r²SCAN+rVV10 predicts that the tetragonal (P42/nmc) phase of ZrO2 doped with Al on 6.25% of cation sites, with 1.56% of the O sites vacant for charge compensation (+1% biaxial strain relative to the polar phase's (001) plane, lowest-energy orientation for this phase, one Zr30Al2O63 SQS cell) (remark: the tetragonal cell is distorted, and is tetragonal only on average) has a mean Born effective charge of Al of 3.27 e, a mean Born effective charge of Zr of 5.29 e and a mean Born effective charge of O of -2.62 e.
HSE06 on r²SCAN geometries gives an O atom (bonded to 2 In and 2 Zn; 3.79 Å from the defect) at interstitial H (charge -1; as H on metal; nearest metals In at 1.8 Å, Zn at 1.9 Å, Zn at 1.9 Å, Zn at 2.3 Å and Ga at 3.2 Å) in amorphous indium gallium zinc oxide with an atomic ratio of In:Ga:Zn = 2:1:1 (remark: such values missed their lab check; a learned potential made the glass; usually not the lowest form at this charge) a quadrupole coupling C_Q of ¹⁷O of 1.72 MHz.